Computed values

When Sc3Co2Pd [P4/mmm] is calculated with HSE06, the magnetic moment is 0.14 μB per atom.

We ran HSE06 on a K2LiInAs2(110) slab [No. 64] (9.9 Å thick film) and found that its theoretical smallest direct gap is 1.417 eV.

When neutral Ir on the Na site (Ir_Na) in NaRaIrH6 [No. 216] (simulation box of 36 atoms) is calculated with r2SCAN, the mean outward shift of the defect site's first shell of neighbours is -0.036 Å and the largest shift of a host atom is 0.067 Å.

When a TiTaWRu(110) slab [No. 99] (17.7 Å thick film) is calculated with HSE06 (remark: doubtful: it includes the strain energy of another functional's geometry), the surface energy is 3.18 J/m².

When TaNb2Mn3 [No. 123] is calculated with MS1, the density of states within about 0.4 eV of the Fermi level is 0.325 states/eV per atom.

When a H atom occupying an O lattice site (H_O) (3-fold site) in a sheet of PdSeO3 (1 of 18 replaced) is calculated with HSE03 (remark: doubtful), the ionization energy is 5.64 eV.

When a neutral Sc vacancy in MgSc2Pt2 [P4/mbm] (30-atom cell) is calculated with optPBE-vdW, the density of states within about 0.4 eV of the Fermi level is 0.695 states/eV per atom.

When Te substituting for As (next to 1 Al and 3 Ga) in Ga3Al2As3Sb2 [Cm] (1 in 9) is calculated with LAK, the theoretical widest gap near the Fermi level is 1.324 eV and the theoretical gap between filled and empty levels is 0.000 eV.

When an Y4PdZn2Al(10-10) slab [No. 166] (5.7 Å thick film) is calculated with PBEsol, the surface energy is 1.31 J/m².

We ran BEEF-vdW on the (110) surface of VPt [P4/mmm] (17.0 Å film) and found that its density of states within about 0.2 eV of the Fermi level is 1.010 states/eV per atom.

When a Zr5TiC6(100) slab [No. 12] (6.9 Å thick film) is calculated with HSE06, the density of states within about 0.2 eV of the Fermi level is 0.106 states/eV per atom.

When Cs2CuBrCl6 [I4/mmm] is calculated with PBEsol (remark: doubtful), the static dielectric constant is 17.1.